HSE gives V9W4 (R-3m) (remark: doubtful: it includes the strain energy of another functional's geometry) an energy of formation of -0.06 eV per atom. PET-MAD-S 1.6 (machine-learned potential) gives CaHfN2 (I41/amd) a shear modulus (Hill average) of 65.82 GPa, a Young's modulus (Hill average) of 174.9 GPa, an elastic constant C11 of 362.9 GPa, an elastic constant C12 of 88.84 GPa, an elastic constant C13 of 74.50 GPa and an elastic constant C33 of 331.0 GPa.